Simulation summary

ZnIn2(101) (space group No. 140), 8.6 Å thick by GGA-PBE → mean distance to the nearest neighbour 2.878 Å, distance between the film's outermost nuclei 7.381 Å, shortest distance between two atoms 2.786 Å
Mn2CoNi (space group P4/mmm) by GGA-PBEsol (remark: without LO-TO splitting) → top optical phonon 298 cm⁻¹
thallous iodide, (110)-oriented film, ca. 15 Å thick, outermost thallium exchanged for rubidium by GGA-PBEsol → ionization potential 4.73 eV
SbInSeTe2, free-standing 2D crystal by GGA-PBEsol → lattice constant a 4.151 Å, height between the outermost atoms 6.740 Å